Calculated properties

| formula | symmetry | case | functional | remark | initial-state Al 2p binding-energy shift from the perfect crystal (mean over 3 atoms 2.1 Å from the defect's centre) [eV] | initial-state Al 2p binding-energy shift from the perfect crystal (mean over 3 atoms 3.8 Å from the defect's centre) [eV] |
|---|---|---|---|---|---|---|
| wurtzite AlN | P6_3mc | pair made of H at an interstitial site and a Ca substitutional on Al, charge 0 | DFT-r2SCAN | such values missed their lab check, which had only other elements | 0.38 | 0.15 |